Computed values

clean amorphous InGaZnO4 with adsorbed N2O, coverage 0.86 per nm², intact
functional: r²SCAN+rVV10
remark: not checked against measurements; one small patch, and a learned potential made the glass
adsorption energy (negative if bound): -0.63 eV